formula & space group & case & experimental value & method & remark & result \\
\hline
tetragonal MoCrN$_2$ & P4/mmm & - & - & PBE & doubtful & frequency of the lowest Γ-point optical mode (negative values denote imaginary frequencies) -210.9 1/cm \\
trigonal NbS$_2$ (niobium(IV) sulfide) & P-3m1 & biaxial ε$_∥$ = +2%, (0001) plane & - & r2SCAN+rVV10 & - & frequency of the lowest Γ-point optical mode (negative values denote imaginary frequencies) 179.8 1/cm \\
cubic GaCr$_3$P & Pm-3m & - & - & SevenNet-0 (machine-learned potential) & - & frequency of the lowest Γ-point optical mode (negative values denote imaginary frequencies) -144.5 1/cm \\
monoclinic In$_3$Sc$_4$N$_7$ & C2/m & -1% [010] uniaxial strain & - & PBE & - & frequency of the lowest Γ-point optical mode (negative values denote imaginary frequencies) 124.8 1/cm; direction-averaged optical dielectric constant 9.608; static refractive index n(0) averaged over directions 3.100 \\
hexagonal SnIn$_2$MgO$_6$ & P-6m2 & - & - & MACE-MPA-0 (machine-learned potential) & - & frequency of the lowest Γ-point optical mode (negative values denote imaginary frequencies) -26.91 1/cm \\
Al2O3 & P-4m2 & - & - & SevenNet-l3i5 (machine-learned potential) & - & frequency of the lowest Γ-point optical mode (negative values denote imaginary frequencies) -247.7 1/cm \\
HfZr3S8 & P-4m2 & - & - & PBE & - & frequency of the lowest Γ-point optical mode (negative values denote imaginary frequencies) -69.75 1/cm \\
Hg2AsCl & P3m1 & on the lattice of Cd2AsCl & - & PBE & - & frequency of the lowest Γ-point optical mode (negative values denote imaginary frequencies) 13.20 1/cm \\
orthorhombic Ni$_3$Pt$_2$RuSi$_3$ & Amm2 & - & - & SevenNet-l3i5 (machine-learned potential) & - & frequency of the lowest Γ-point optical mode (negative values denote imaginary frequencies) 78.32 1/cm \\
CuSbF4 & Cmmm & - & - & PW91 & - & frequency of the lowest Γ-point optical mode (negative values denote imaginary frequencies) -63.81 1/cm \\
C & Fd-3m & +1.5% biaxial strain in the (001) plane & unstrained C (diamond, Fd-3m): electronic permittivity = 5.7, refractive index = 2.42 (visible light); unstrained C (graphite, P63/mmc): size of the birefringence = 0.5 (single crystal) & r2SCAN+D3(BJ)-ATM & - & frequency of the lowest Γ-point optical mode (negative values denote imaginary frequencies) 1289 1/cm; direction-averaged optical dielectric constant 5.822; static refractive index n(0) averaged over directions 2.413; birefringence (n$_e$ − n$_o$) -0.042 \\
monoclinic In$_4$B$_2$P$_5$As & Pm & - & - & PET-OMAD-S (machine-learned potential) & - & frequency of the lowest Γ-point optical mode (negative values denote imaginary frequencies) 44.31 1/cm \\